Simulation summary

According to mTASK, a substitutional Pd impurity at the Zn site (PdZn) in zinc metagermanate ilmenite (on 1 of 8 sublattice sites) has a net magnetic moment of the simulation cell (spin only) of 2 μB and a maximum site-projected spin moment of 1.408 μB.
At the GGA-PBEsol level, Mo substituting for Ga in alpha-AgGaO2 (space group R-3m) (1 in 7) shows a net magnetic moment of the simulation cell (spin only) of 2.926 μB.
At the HSE06 hybrid DFT level, a neutral N monovacancy (VN) (next to 1 Al and 3 Ga) in cubic ordered In0.125Ga0.75Al0.125N (space group F-43m, No. 216) (supercell of 32 atoms) (remark: doubtful) shows a net magnetic moment of the simulation cell (spin only) of 0.500 μB and a maximum site-projected spin moment of 0.075 μB.
According to GGA-PBEsol, a substitutional Bi impurity at the Sb site (BiSb) in PbSb2O6-type manganese antimonate (dopant: Bi, 8.33%) (remark: doubtful: the moment doesn't fit the electron count, so bands are partly filled on this k-mesh) has a net magnetic moment of the simulation cell (spin only) of 29.87 μB and a maximum site-projected spin moment of 4.274 μB.